DFT results

anatase (TiO2), Cu atom occupying a Ti lattice site, charge -1, spin 1, about D2d symmetry, nucleus: Ti with 6 O at 1.87 to 1.98 Å, 3.74 Å from the atom with the most spin, mean of 4 alike by DD-PBE0 on HSE06 geometries (remark: hardly checked against measurements for such a metal) -> isotropic ⁴⁷Ti hyperfine coupling a -1.83 MHz, axial ⁴⁷Ti hyperfine coupling b (A∥ = a + 2b) -0.49 MHz